Calculated properties

| Compound | Theory | Remark | Density [g/cm³] | Young's modulus [GPa] | Mean coordination of the cations | Mean bond length [Å] | Formation energy [eV/atom] |
|---|---|---|---|---|---|---|---|
| non-crystalline Hf0.72Si0.28O1.53N0.31 | r²SCAN+rVV10 | a learned potential made the glass | 7.730 | 132 | 5.59 | 2.026 | -3.12 |
| non-crystalline Ta2O5–Al2O3 (84 mol% Ta2O5, 16 mol% Al2O3) | r²SCAN+rVV10 | a learned potential made the glass | 6.914 | 85.3 | 5.37 | 1.930 | -3.04 |